Calculated properties

tetragonal SrCu2Si2 [#139]; DFT (PBEsol); shear elastic modulus 61 GPa; tensile modulus 151 GPa
triclinic Mn8Sb16O33 [#1]; r2SCAN+U; shear elastic modulus 22 GPa; tensile modulus 58 GPa
triclinic Ag2Nb3O9 [#1]; DFT (r2SCAN); shear elastic modulus 60 GPa; tensile modulus 159 GPa
cubic Hf3Al3N [#227]; DFT (r2SCAN); shear elastic modulus 100 GPa; tensile modulus 247 GPa
monoclinic LiSrCaMg2AlN4 [#12]; DFT (r2SCAN); shear elastic modulus 85 GPa; tensile modulus 202 GPa
hexagonal In2(CN2)3 [#193]; DFT (r2SCAN); shear elastic modulus 16 GPa; tensile modulus 44 GPa
monoclinic WO3 [#14]; DFT (r2SCAN); shear elastic modulus 48 GPa; tensile modulus 108 GPa
monoclinic CoRuSbTe3 [#4]; r2SCAN+rVV10; shear elastic modulus 78 GPa; tensile modulus 188 GPa